| Formula | Case | Method | Remark | Molecular ΔE$_{ads}$ (negative for binding) [eV] |
|---|---|---|---|---|
| bare (110) face of tungsten | MoF6 adsorbed on a full inhibitor layer of butanethiol (bound by BuSH → C4H9S* + ½ H2; 6.1 per nm²), less one molecule per cell,, 1.48 nm² supercell | rev-vdW-DF2//r2SCAN+rVV10 | not checked against measurements; the inhibitors move aside, over an unknown barrier; the reference layer relaxed to a lower form | -2.58 |
| bare TiN(100) | Mo(CO)6 adsorbed on a full inhibitor layer of acetic acid (bound by AcOH → C2H3O2* + ½ H2; 5.6 per nm²), less one molecule per cell,, 1.78 nm² cell | rev-vdW-DF2//r2SCAN+rVV10 | not checked against measurements | -0.71 |
| bare (0001) face of ruthenium | bis(cyclopentadienyl)cobalt adsorbed on a full inhibitor layer of (dimethylamino)trimethylsilane (bound by SiMe3(NMe2) → SiC5H14N* + ½ H2; 1.9 per nm²), 1.57 nm² supercell | rev-vdW-DF2//r2SCAN+rVV10 | not checked against measurements | -0.57 |
| amorphous HfO2 with 6.7 OH per nm², carrying the product of O-H* + Ru(PhEt)(Et-chd) → O-Ru(PhEt)(Et-chd·H)* | H2 adsorbed, 1.19 nm² cell | ωB97M-V//r2SCAN+rVV10 | not checked against measurements; one patch of a glass that a learned potential made; the precursor's own reaction is doubtful | -0.17 |
| amorphous SiO$_2$ with 4.1×10¹⁴ OH/cm² | MoO2Cl2 adsorbed on a full inhibitor layer of phenylphosphonic acid (bound by PhPO3H2 + OH* → PC6H6O3* + H2O; 3.4 per nm²), 1.45 nm² supercell | rev-vdW-DF2//r2SCAN+rVV10 | not checked against measurements; one patch of a glass that a learned potential made; the slab has a lower form | -0.91 |
| bare (110) face of molybdenum | tris(tert-butoxy)(hydroxy)silane adsorbed on a full inhibitor layer of butanethiol (bound by BuSH → C4H9S* + ½ H2; 5.9 per nm²), less one molecule per cell,, 1.54 nm² supercell | rev-vdW-DF2//r2SCAN+rVV10 | not checked against measurements | -0.69 |
| bare Cu(111) | H2O adsorbed on a full inhibitor layer of diethyl sulfide (bound by Et2S → C4H9S* + ½ H2; 2.7 per nm²), 1.48 nm² cell | rev-vdW-DF2//r2SCAN+rVV10 | r2SCAN+rVV10 missed its lab check on layers' densities and losses | -0.36 |
| amorphous Al$_2$O$_3$ with no terminating surface groups | tricarbonyl(trimethylenemethane)ruthenium adsorbed, 1.11 nm² supercell | ωB97M-V//r2SCAN+rVV10 | not checked against measurements; one patch of a glass that a learned potential made; the adsorbed molecule has a nearly broken bond | -1.36 |
| amorphous Si$_3$N$_4$ film surface with NH$_2$ and NH site densities of 4.3 and 4.3 nm⁻², respectively | tetrakis(dimethylamido)hafnium adsorbed on a full inhibitor layer of pinacolborane (bound by HBpin + H* → BC6H12O2* + H2; 1.7 per nm²), less one molecule per cell,, 1.16 nm² supercell | r2SCAN+rVV10 | not checked against measurements; crowded by its periodic images; one patch of a glass that a learned potential made; the slab has a lower form | -1.30 |
| amorphous WO$_3$ slab with 4.1 OH per nm², standing in for the native oxide on W, on which O-H* + MoO$_2$Br$_2$ → O-MoO$_2$Br* + HBr has taken place | H2 adsorbed, 1.46 nm² supercell | r2SCAN+rVV10 | not checked against measurements; one patch of a glass that a learned potential made | -0.10 |
| disordered RuO$_2$ on Ru(0001) with an OH density of 3.8 nm⁻² (ruthenium native-oxide model) | MoCl5 adsorbed on a full inhibitor layer of aniline (bound by aniline + OH* → C6H6N* + H2O; 3.8 per nm²), less one molecule per cell,, 1.57 nm² supercell | optB88-vdW//r2SCAN+rVV10 | not checked against measurements; its electronic state is in doubt; one patch of a glass that a learned potential made | -1.50 |